Simulation summary

compound, space group, theory, B0 [GPa]
ordered InAs₀.₂₅Sb₀.₇₅, I4̄2m, PET-OMAD-S (machine-learned potential), 44
BSe (boron monoselenide), R3m, r2SCAN+rVV10, 52
Pt2Tl3, P-3m1, HSE06, 88
TaAg, Cmme, PBEsol, 159
Co₄Si₅, I4/mmm, SevenNet-0 (machine-learned potential), 228
PtNi₆Cu, P4/mmm, PBEsol, 227
WCu₄, I4/m, r²SCAN, 196
LaY₄, I4/m, HSE06, 35